Computed values

NbVO5 (niobium vanadium oxide) (Cm), biaxially strained by -1.5% in the (001) plane / PET-OMAD-S (machine-learned potential) / volume: 13 A^3/atom
TaTi3Se8 (tantalum titanium selenide) (P-3m1) / PBE+D3(BJ) / volume: 21 A^3/atom